DFT results

We ran r²SCAN+rVV10 on the reaction GeH4 → GeH3* + H* on Ge(100)-(2×1), with one H on each dimer atom (1.28 nm² cell) and found that its length of the new Ge-Ge bond in the product is 2.42 Å and its bond distance of the new H-Ge bond in the final state is 1.53 angstrom.

We ran r²SCAN+rVV10 on the reaction GeH2(g) → GeH2* (addition to dangling bonds; the Ge atom bridges the two sites) at the two atoms of one dimer (bare Ge and bare Ge) on otherwise H-terminated Si(001)-(2×1) (2.36 nm² cell) and found that its newly formed Ge–Ge bond length in the product (shorter of two) is 2.41 angstrom and its product r(Ge–Ge), max of 2 new bonds is 2.41 angstrom.